Computed values

freestanding (001)-oriented HfO₂ thin film 6 cation layers thick, cut from the ferroelectric orthorhombic Pca2_1 phase, spontaneous polarization along c, positive termination takes up 1 NH₂⁻ and negative termination 1 H⁺, both per 26 Å² | r2SCAN+rVV10 (remark: not checked against measurements) | interlayer relaxation between cation layers 1 and 2 relative to the bulk (numbered from the positive polar surface): -4.7 % | interlayer relaxation between cation layers 2 and 3 relative to the bulk (numbered from the positive polar surface): -0.8 % | interlayer relaxation between cation layers 3 and 4 relative to the bulk (numbered from the positive polar surface): -0.7 % | interlayer relaxation between cation layers 4 and 5 relative to the bulk (numbered from the positive polar surface): 0.3 % | interlayer relaxation between cation layers 5 and 6 relative to the bulk (numbered from the positive polar surface): -1.3 %